Computed values

When a neutral P interstitial in In4Al2NP5 (space group Pm) (24-atom cell) is calculated with r2SCAN, the net spin moment of the cell is 1 μB and the largest spin moment on one atom is 0.160 μB.
We ran HSE06 on the (100) surface of In4GaP4Sb (space group Imm2) (6.3 Å film) (remark: doubtful: it includes the strain energy of another functional's geometry) and found that its surface energy is 0.64 J/m².
When monoclinic IrNi5 (space group #8) is calculated with PBEsol, the lowest optical phonon at the zone centre (negative if imaginary) is 115.0 cm⁻¹.
We ran HSE06 on In substituting for Mn in TlCuMnSe2 (space group I-4m2) (1 in 5) (remark: not the ground state; doubtful: it includes the strain energy of another functional's geometry) and found that its substitution energy is 1.93 eV.
We ran r2SCAN on a neutral Co vacancy (6-fold site) in GdCo4B (space group P6/mmm) (36-atom cell) and found that its density of states within about 0.4 eV of the Fermi level is 0.806 states/eV per atom, its spin polarisation near the Fermi level is -51.76 %, its net spin moment of the cell is 66.55 μB and its largest spin moment on one atom is 6.891 μB.
When monoclinic Cd3Hg5Be2S2Te8 (space group #6) is calculated with LDA (remark: doubtful: it includes the strain energy of another functional's geometry), the energy of mixing from Cd4BeSTe4 and Hg4BeSTe4 in the R3m structure is -2.481 meV/atom.
We ran HSE06 on a Ni(Fe) center in oP10-FeB4 (sublattice concentration 1/8) and found that its density of states within about 0.4 eV of the Fermi level is 0.143 states/eV per atom.
We ran PBEsol on the (100) tetragonal BaCoAuP surface (space group #129) (7.6 Å thick film) and found that its work function is 3.33 eV.
When a neutral Li(i) center in rhombohedral CaB2NbO6 (space group #148) (40-atom supercell, elemental reference states) is calculated with OFR2 (remark: doubtful: it includes the strain energy of another functional's geometry), the defect formation energy is 0.74 eV.
We ran rVV10 on a sheet of Zr2Se3Te (space group Cc) (2 layers) and found that its electron affinity is 5.22 eV.
When the (11-20) trigonal Ta3TiC2Sn2 surface (space group #156) (4.8 Å thick film) is calculated with r2SCAN, the computed band gap is 0.00 eV.
We ran SOGGA11 on a neutral Sn(As) center in hexagonal Y10Sn3As3 (space group #189) (32-atom supercell, elemental reference states) (remark: doubtful: it includes the strain energy of another functional's geometry) and found that its defect formation energy is 0.99 eV.
We ran r2SCAN+D3(BJ) on Pt4Se5STe2 (space group P1) and found that its volume is 21.5 Å³ per atom.
When Ir2PdGa3 (space group P4/mmm) is calculated with PET-OMat-S (machine-learned potential), the lowest optical phonon at the zone centre (negative if imaginary) is 46.64 cm⁻¹.
When trigonal Hf3Se2Te4 (space group #156) is calculated with HSE06+D3(BJ) (remark: doubtful), the density of states within about 0.4 eV of the Fermi level is 0.109 states/eV per atom.
When a S(Cl) center (site 2 of 3) in triclinic La4InCl5 (space group #2) (sublattice concentration 1/20) is calculated with LDA (remark: doubtful: it includes the strain energy of another functional's geometry), the substitution energy is 0.02 eV.
We ran HSE06 on the (100) surface of AgPS (space group Pnma) (5.9 Å film) and found that its computed smallest direct gap is 0.946 eV.
When a neutral S(Sn) center in triclinic Sn2Pt2SSe7 (space group #1) (36 atoms/cell) is calculated with HSE06, the computed widest gap near the Fermi level is 1.107 eV and the computed gap between filled and empty levels is 1.107 eV.
When the (001) cubic ordered Si0.5Sn0.5 surface (space group #199) (14.3 Å film with H-terminated surfaces) is calculated with SCAN+rVV10 (remark: doubtful: it includes the strain energy of another functional's geometry), the surface energy relative to the bulk and H2 molecules is 0.104 J/m².
We ran r2SCAN on the (100) tetragonal Pu2Pt2In surface (space group #127) (7.6 Å thick film) (remark: not the ground state; doubtful: it includes the strain energy of another functional's geometry) and found that its surface energy is 1.29 J/m².
When Mg2MnGaN4 (space group Pmn21) is calculated with r2SCAN+rVV10, the largest spin moment on one atom is 1.702 μB.
When a Pb(Ba) center in orthorhombic BaScCuTe3 (space group #63) (sublattice concentration 1/6) is calculated with PBEsol, the substitution energy is 3.23 eV.
We ran r2SCAN+D4 on a neutral H vacancy (site 3 of 5) in C6NH6Br3 (space group P21/m) (32-atom cell) and found that its net spin moment of the cell is 1 μB and its largest spin moment on one atom is 0.508 μB.
When a neutral Sc vacancy (3-fold site) in Sc3P2Bi (space group P63/mmc) (36-atom cell) is calculated with LDA, the density of states within about 0.4 eV of the Fermi level is 0.353 states/eV per atom.